With r2SCAN on r2SCAN+rVV10 geometries, we obtain for a free-standing (100) film of 4 cation layers cut from polar orthorhombic (Pca21) ZrO2 (polar axis c, with 2 × (O replaced by 2 F) on each face per 26 Å² cell) (remark: not checked against measurements; the bare film is only metastable) an E<sub>sub</sub> per substitution of 2 F for one O on the pristine slab, using HF and producing H<sub>2</sub>O (negative when energetically favoured) of -2.509 eV. With r2SCAN on r2SCAN+rVV10 geometries, we obtain for an isolated slab with 6 metal-atom layers built from bulk antipolar Pbca HfO<sub>2</sub> in the (001) orientation (orientation given for a 10.0 × 5.2 × 5.0 Å bulk cell, top and bottom each with 2 × (O exchanged for 2 F) per 52 Å²) (remark: not checked against measurements; the bare film is only metastable) an E<sub>sub</sub> per substitution of 2 F for one O on the pristine slab, using HF and producing H<sub>2</sub>O (negative when energetically favoured) of -2.710 eV. Calculations on an unsupported 8-cation-layer (101) slab cleaved from ferroelectric o-Hf<sub>0.5</sub>Zr<sub>0.5</sub>O<sub>2</sub> (Pca21) (polarization along c, alternating Hf and Zr planes, 1 × (O²⁻ added at +P, O²⁻ taken off at −P) per 37 Å² cell) with one-shot HSE06 on r2SCAN+rVV10 orbitals and geometries (remark: not checked against measurements; includes the effect of the field from its faces' net charge; the bare film is only metastable; it may have no barrier to the lower form; only metastable) yield a (E − E<sub>bare</sub>)/N for N charge pairs placed on the film's surfaces of 0.860 eV.